Si, N interstitial paired with a S substitutional (N(i)–S(Si)), charge +1, Cs symmetry, local vibrational mode: the highest of 3
functional: PBEsol at r2SCAN's lattice
harmonic frequency calculated in the 64-atom host supercell with one k-point: 1027 cm^-1

α-cristobalite SiO2(101) surface with 4.9 single silanol groups per nm², band of the Si-O stretch of OH bonded to Hf and Si (mixed with the motion of the slab's own bonds; one mode per cell) at the reacting site before the step O-HfCl3* + NH3 → O-HfCl2(NH2)* + HCl (earlier: HfCl4 binds at O-H and loses Cl as HCl), 1.6 nm² supercell
functional: r2SCAN+rVV10
remark: such values missed their lab check in r2SCAN+rVV10; less sure, as it couples to atoms that were held
harmonic frequency: 830 cm^-1
vibrational wavenumber in the harmonic approximation with hydrogen exchanged for deuterium: 808 cm^-1